crystal  symmetry  functional  remark  E_mix (ref. TiRuAl2 and TiFeAl2, both F-43m) [meV/atom]
Ti2FeRuAl4  P-4m2  AM05  -  2.559
Ti4Fe3RuAl8  P-43m, No. 215  WC  doubtful: it includes the strain energy of another functional's geometry  2.816